{"compound": "(11-20) Zn2MgN2 surface", "space_group": "P-3m1, #164", "system": "film thickness 5.0 Å", "method": "r2SCAN", "surface energy γ [J/m2]": 1.9}
{"compound": "(100) Nb7Ti surface", "space_group": "I4/mmm, #139", "system": "film thickness 11.5 Å", "method": "r2SCAN", "work function [eV]": 4.6}